Computed values

Calculations on orthorhombic ScCr2C2 (Fddd) with DFT-r2SCAN yield an interband ε2 (3 eV) of 11 and an interband ε2 (5 eV) of 12.
Calculations on triclinic Ba8Fe8O21 (P1) with r2SCAN+U yield a nearest neighbours (Fe–O) of 1.80 Å and a nearest neighbours (Ba–O) of 2.54 Å.
With r2SCAN+rVV10, we obtain for tetragonal CsRb2ZnCl5 (I4/mcm) an energy above hull of 0.0 meV/atom, a cohesive energy of 3.28 eV/atom and a density of 3.33 g/cm³.
With r2SCAN+rVV10 shifted to the HSE06 gap, we obtain for orthorhombic indium monofluoride (Pbcm) a calculated onset above band gap of 1.11 eV, an onset of direct absorption at 10 per μm of 2.38 eV, a direct absorption at 589 nm of 2.8 per μm and an efficiency of an ideal solar cell 0.5 μm thick by direct absorption of 8.7 %.
Calculations on orthorhombic CsHgNpTe3 (Cmcm) with r2SCAN+rVV10 yield a magnetisation of 0.21 T.
With r2SCAN+U, we obtain for monoclinic Rb2SrPuBr6 (P21/c) an energy above hull of 0.0 meV/atom and a density of 4.22 g/cm³.
With DFT-r2SCAN, we obtain for tetragonal Ca5Al2Sb (I4/mcm) a states at the Fermi level per eV per atom of its element (Ca 3d) of 0.38, a states at the Fermi level per eV per atom of its element (Al 3p) of 0.75, a states at the Fermi level per eV per atom of its element (Sb 5s) of 0.007 and a states at the Fermi level per eV per atom of its element (Sb 5p) of 0.097.
Calculations on tetragonal ZnGa5Bi (P4/mmm) with DFT-r2SCAN yield an interband ε2 (3 eV) of 8.7 and an interband ε2 (5 eV) of 2.5.